r²SCAN run on N3Y4 in R-3m finished: net magnetization = 0.00 μB per atom
r²SCAN run on CSSc2 in R-3m finished: net magnetization = 0.00 μB per atom